AgLaLi$_2$I$_6$ (P$\bar{3}$m1) was studied in HSE, where its volume equals 53.3 Å³ per atom. TaZr$_3$Si$_4$Te$_4$ (I4mm) was studied in rVV10 (remark: doubtful), where its energy of mixing from TaSiTe and ZrSiTe in the P4/nmm structure equals 5.283 meV/atom. Within GGA-PBEsol, Pb$_2$Ag$_2$S$_3$ (C2/m) (in the Na$_2$Pb$_2$S$_3$ lattice) (remark: without LO-TO splitting) is found to have a top optical phonon of 231 cm⁻¹. Zr$_2$CAs (P6$_3$/mmc) was studied in BEEF-vdW, where its volume equals 16.6 Å³ per atom. Within GGA-PBEsol, Bi$_2$TiZr$_3$As$_2$ (P3m1) is found to have a volume of 21.6 Å³ per atom. Within MACE-MPA-0 (machine-learned potential), Sn$_3$Mn$_4$Ca$_4$Ge (I4mm) (remark: not the ground state) is found to have a volume of 24.4 Å³ per atom. Within GGA-PBEsol, Ni7Cu (Fm-3m) (on the lattice of Pd7Cu) is found to have a net moment of 0.59 μB per atom. SnGe$_5$Si$_2$ (Cmm2) (ε$_{biax}$ = +4.5% in the (001) plane, all other strains zero) was studied in vdW-DF2, where its density of states within about 0.2 eV of the Fermi level equals 0.098 states/eV per atom, its energy relative to the unstrained cell equals 31.07 meV/atom and its mean in-plane stress, positive in tension equals 3.822 GPa. SiGe$_2$ (Pnnm) was studied in GAM, where its density of states within about 0.2 eV of the Fermi level equals 0.384 states/eV per atom. Within rMS-RPBEl, Al$_2$Ag$_4$La (I4/mmm) is found to have a volume of 19.3 Å³ per atom. Within HSE, Zn$_4$PbS$_2$Se$_3$ (R3m) (in the HgZn$_4$S$_2$Se$_3$ lattice) is found to have a calculated band gap of 1.78 eV. In$_2$B$_3$N$_5$ (I$\bar{4}$m2) (at 2 GPa) was studied in SG4, where its calculated smallest direct gap equals 0.591 eV. A15 IrMo$_3$ (at 7.5 GPa) was studied in HSE, where its lowest optical phonon at the zone centre (negative if imaginary) equals 84.50 cm⁻¹. SnPd$_2$Ti (I4/mmm) was studied in GGA-PBEsol, where its resistivity times mean free path, ρλ (mean over directions) equals 19.68 10⁻¹⁶ Ω m², its resistivity times mean free path, ρλ (in the basal plane) equals 19.86 10⁻¹⁶ Ω m², its resistivity times mean free path, ρλ (along c) equals 19.36 10⁻¹⁶ Ω m², its Poisson's ratio (Hill average) equals 0.424, its longitudinal speed of sound in a polycrystal equals 4.549 km/s and its transverse speed of sound in a polycrystal equals 1.651 km/s. Within r²SCAN, AlInAsSb (Pmm2) (ε$_{biax}$ = -1.2% in the (100) plane) is found to have a volume of 28.3 Å³ per atom. Within HSE, MgCN$_2$ (Pnma) (at 3 GPa) is found to have a calculated band gap of 5.74 eV. W$_5$MoTa$_4$ (P4/mmm) was studied in WC, where its volume equals 16.4 Å³ per atom. Within GGA-PBEsol, SrBa$_3$I$_4$Br$_4$ (Pm) is found to have a longitudinal speed of sound in a polycrystal of 3.003 km/s, a transverse speed of sound in a polycrystal of 1.593 km/s and an elastic Debye temperature of 162.3 K. As measured, unstrained ZrS3 (ZrSe3 type, P21/m) has an optical gap of 2.08 eV (single crystal, indirect exciton gap, E perpendicular to b, optical absorption). Within B1WC, ZrS3 (P21/m) (-2.4% biaxial strain in the (001) plane) is found to have a calculated band gap of 1.67 eV. Within OFR2, Rh$_3$Sc$_2$Mg$_2$ (R$\bar{3}$m) (remark: doubtful: it includes the strain energy of another functional's geometry) is found to have an energy of formation of -0.64 eV per atom. MoZnO$_4$ (P2/c) was studied in HSE, where its shortest distance from O to its first shell of neighbours equals 1.756 Å and its longest distance from O to its first shell of neighbours equals 2.178 Å. Within B3PW91, InTl$_3$K$_2$Br$_6$ (C2) (ε$_{biax}$ = +0.5% in the (001) plane) is found to have a calculated smallest direct gap of 3.759 eV. Ca$_3$SeC$_3$ (P$\bar{6}$m2) (uniaxial strain ∥ [0001]: -1.5%) was studied in HSE, where its volume equals 18.8 Å³ per atom. FeMnBaP$_2$ (I$\bar{4}$m2) was studied in PBEsol+SOC (remark: doubtful: the result may owe much to the strain of another method's geometry), where its density of states within about 0.4 eV of the Fermi level equals 0.741 states/eV per atom and its largest spin moment on one atom equals 2.901 μB. Within DFT-LDA, NiCu2Al (P4/mmm) (on the lattice of TiCu2Al) is found to have a density of states within about 0.2 eV of the Fermi level of 0.450 states/eV per atom, a mean Fermi velocity of 5.425 10⁵ m/s and a largest spin moment on one atom of 0.000 μB. Mg$_2$CaSr$_3$ (P4/mmm) was studied in r²SCAN, where its volume equals 41.3 Å³ per atom. Within PET-OMat-S (machine-learned potential), GaLa$_2$Si$_2$ (P4/mbm) is found to have a shear modulus (Hill average) of 34.38 GPa, a Young's modulus (Hill average) of 85.53 GPa, an elastic constant C11 of 64.43 GPa, an elastic constant C12 of 38.62 GPa, an elastic constant C13 of 48.92 GPa and an elastic constant C33 of 137.0 GPa. AuSb (Cmcm) was studied in GGA-PBEsol, where its lowest optical phonon at the zone centre (negative if imaginary) equals 58.45 cm⁻¹. Al$_3$Ru$_4$Zr (P4/mmm) was studied in HSE, where its density of states within about 0.2 eV of the Fermi level equals 0.481 states/eV per atom, its shear modulus (Hill average) equals 107.4 GPa, its Young's modulus (Hill average) equals 276.0 GPa, its elastic constant C11 equals 350.9 GPa, its elastic constant C12 equals 147.6 GPa and its elastic constant C13 equals 135.6 GPa. Within r²SCAN, Pd$_2$CaPSb (I4mm) is found to have a density of 6.860 g/cm³, a mean distance to the nearest neighbour of 2.614 Å, a lattice constant a of 4.322 Å, a lattice constant c of 10.51 Å and a mean distance from the Sb site to its 5 nearest neighbours of 2.654 Å. Within HSE, Al$_2$YSc$_2$N$_5$ (R3m) (ε$_{biax}$ = -1.5% in the (0001) plane) is found to have a volume of 10.4 Å³ per atom. Within CHGNet 0.3.0 (machine-learned potential), Pb2TiNbO6 (P4/mmm) (-1% biaxial strain in the (001) plane) is found to have a lowest optical phonon at the zone centre (negative if imaginary) of -162.3 cm⁻¹.